Simulation summary

- Cd₆Se₅Te in Pmm2, neutral Cd vacancy (V_Cd) (site 4 of 4), 24 atoms per supercell: DSH computed widest gap near the Fermi level 1.385 eV, computed gap between filled and empty levels 0.000 eV
- (112̄0)-oriented IrCo₄Ni₂ surface in R3m, slab thickness = 6.3 Å: PBEsol density of states within about 0.2 eV of the Fermi level 1.277 states/eV per atom, spin polarisation near the Fermi level -52.01 %, largest spin moment on one atom 1.913 μB
- Ag₂InBSe₄ in I4̄, Ti on the In site (Ti_In), substituted fraction x = 1/4: r2SCANh computed widest gap near the Fermi level 1.412 eV, computed gap between filled and empty levels 1.412 eV, net spin moment of the cell 1 μB, largest spin moment on one atom 0.893 μB
- Ta4CdRh11 in P4/mmm, middle pair: PBEsol density of states within about 0.4 eV of the Fermi level 0.591 states/eV per atom